Formula; Space group; System; Functional; Remark; Magnetic moment [μB per atom]
VP2S6; R3; -; DFT-LDA; -; 0.11
FeCo4; I4/m; (100) surface, 9.4 Å film; HSE; -; 2.25
RbLiRhF6; P312; -; GGA-PBEsol; -; 0.11
MgNi3(0001) surface; P63/mmc; t_film = 6.2 Å; DFT-LDA; doubtful; 0.34
CoPt2Ni3; P-3m1; -; DFT-LDA; -; 0.72
FeIr3Ga2(101) surface; P4/mmm; t_film = 11.4 Å; GGA-PBEsol; -; 0.62
Sc5RhIn4; P4/mmm; -; HSE; doubtful; 0.05
In2Ga2ZnCuO8; Pm; -; TM; -; 0.07
Hf2TiGa2(100) surface; P4/mbm; t_film = 3.5 Å; HSE; -; 0.65
Ca2CuFeO3Se; P4/nmm; -; HSE03; -; 0.62
Ni5Si; Pmmn; -; GGA-PBEsol; -; 0.04
U2Ni2Sn(100) surface; P4/mbm; t_film = 13.3 Å; BEEF-vdW; -; 0.47
wolframite-type nickel tungstate(010) surface; -; t_film = 16.9 Å; HLE16; not the ground state; 0.33
Ti2ZrMoSe8; C2/m; -; HSE; -; 0.17
Fe2CoPd3; P4/mmm; -; v2-sregTM; -; 1.49
UHg2(11-20) surface; P6/mmm; t_film = 10.1 Å; r²SCAN; -; 1.14
Mn2Ga2Si; -; (0001) film, thickness ≈ 10 Å, indices referred to the ordered cell, Al substituted for the outermost Ga; DFT-LDA; -; 0.74
Co3Al4; R3m; -; HISS; -; 0.74
BaSrV4Mo2O16; C2/m; -; BEEF-vdW; -; 0.17
Tl2CrFCl3; Immm; -; GGA-PBEsol; -; 0.57
Zn2Cr3O8(100) surface; C2/m; t_film = 9.5 Å; PBEsol+SOC; -; 0.46
Zr3CoAl3Sn2; P-62m; -; HSE; -; 0.17
ordered Mo0.5W0.5Ni4; P2/m; -; r²SCAN; -; 0.49
FeIr2; C2/m; (100) surface, 9.3 Å film; r2SCAN+rVV10; not the ground state; 1.21
NdRu2P2; I4/mmm; -; PBEsol+U+SOC; not the ground state; 0.61
CoPtCuAl5; P4mm; (110) surface, 6.0 Å film; GGA-PBEsol; -; 0.00
Fe4Ni(10-11) surface; R-3m; t_film = 6.3 Å; GGA-PBEsol; -; 2.18
Np2Ni2In; P4/mbm; -; LDA+SOC; not the ground state; 1.13
NdOBr; P4/nmm; (100) surface, 4.0 Å film; r²SCAN; -; 1.00
Mn2Rh6B(111) surface; Fm-3m; t_film = 8.9 Å; r²SCAN; -; 1.01
VNi5P; P4/mmm; -; DFT-LDA; -; 0.10
Al4Co4Ni4Cu3Ag; Immm; -; HSE; -; 0.43